First-principles data

Calculations on Si diffusion in fcc Ir along the Σ3 (112) symmetric tilt grain boundary with tilt axis [1-10] with PBEsol (remark: the same calculation in r2SCAN missed its lab check) yield a ΔE_sub of Si relative to the most stable Si state there of 0.00 eV, an energy difference between the substitutional Si–vacancy pair on Ir sites and the most stable state of Si there of 1.60 eV and an interstitial or interstitialcy Si defect energy, with the most stable Si state there as zero of 0.86 eV.